the gas-phase dissociative ionization e⁻ + SiH(SH) → SiH⁺ + SH + 2 e⁻ by CCSD(T)//ωB97X-D3(BJ) (remark: not checked against measurements) → thermochemical threshold energy at 0 K 11.69 eV